1. bare C54-phase TiSi2(001), surface Ti atom (bonded to 8 Si, and to N and Zr of the adsorbate; 0.2 Å above the adsorbate-free surface's top heavy atom) beside reacted ZrCp(NMe2)3 (split into C9H17N2Zr (on Si and Ti) and C2H6N (on Ti)), coverage 0.64 per nm²: RPBE ΔSCF on r2SCAN+rVV10 geometries (remark: its lab check passed, but had no case like this; the thin slab distorts; the surface is metastable, as it has a lower form; its calibration, in a metal, may not carry over; other products may be lower) core-level Ti 2p3/2 binding energy (from the Fermi level, calibrated to one measured line) 454.25 eV
2. bare TiN(100), surface Ti atom (bonded to 5 N and H, and to Si of the adsorbate; 0.1 Å below the adsorbate-free surface's top heavy atom) beside the adsorbed product of the step SiH3(NiPr2) → SiH3* + NiPr2*, coverage 0.86 per nm²: PBEsol ΔSCF on r2SCAN+rVV10 geometries (remark: its lab check passed, but had no case like this; its calibration, in a metal, may not carry over; the product may have lower forms) core-level Ti 2p3/2 binding energy (from the Fermi level, calibrated to one measured line) 454.85 eV
3. bare (-111) surface of monoclinic HfO2, Ti atom (in I3Ti; bonded to 3 I, and to 2 O of the surface) of reacted TiI4 (split into I3Ti (on Hf and O) and I (on Hf)), coverage 0.76 per nm²: r2SCAN ΔSCF on r2SCAN+rVV10 geometries (remark: its lab check passed, but had no case like this; its calibration, in a metal, may not carry over; other products may be lower; less sure, as electrons probably drifted into a level that the hole pulls down; less sure for a transition metal in a compound) core-level Ti 2p3/2 binding energy (from the vacuum level of the adsorbate-free surface, calibrated to one measured line) 462.31 eV
4. bare anatase TiO2(101), surface Ti atom (bonded to 5 O, and to I of the adsorbate; 0.8 Å below the adsorbate-free surface's top heavy atom; one of 2 alike) beside intact adsorbed SiH2I2, coverage 0.86 per nm²: PBEsol ΔSCF on r2SCAN+rVV10 geometries (remark: its lab check passed, but had no case like this; its calibration, in a metal, may not carry over; at best metastable, as a reacted form is lower; less sure for a transition metal in a compound) core-level Ti 2p3/2 binding energy (from the vacuum level of the adsorbate-free surface, calibrated to one measured line) 462.84 eV
5. Ti(0001) (clean surface), surface Ti atom (bonded to 9 Ti, and to Cl and W of the adsorbate; 0.1 Å above the adsorbate-free surface's top heavy atom; one of 2 alike) beside the adsorbed product of the step WCl5 → WCl4* + Cl*, coverage 0.84 per nm²: r2SCAN ΔSCF on r2SCAN+rVV10 geometries (remark: its lab check passed, but had no case like this; the product may have lower forms) core-level Ti 2p3/2 binding energy (from the Fermi level, calibrated to one measured line) 453.69 eV, core-level Ti 2p3/2 binding-energy shift (relative to the substrate's own line) -0.03 eV, initial-state part of the Ti 2p3/2 shift (relative to the substrate's own line) 0.08 eV, final-state (screening) part of the Ti 2p3/2 shift (relative to the substrate's own line) -0.11 eV
6. (OH + H)/Si(100)-(2×1) (one pair per dimer, all OH on one side of the row), Ti atom (in C4H12O4Ti; bonded to 4 O, and to O of the surface) of reacted Ti(OMe)4 (turned into C4H13O5Ti (with OH from the slab, on Si)), coverage 0.85 per nm²: r2SCAN ΔSCF on r2SCAN+rVV10 geometries (remark: its lab check passed, but had no case like this; the surface is metastable, as it has a lower form; its calibration, in a metal, may not carry over; other products may be lower; less sure, as electrons probably drifted into a level that the hole pulls down; less sure for a transition metal in a compound) core-level Ti 2p3/2 binding energy (from the vacuum level of the adsorbate-free surface, calibrated to one measured line) 461.53 eV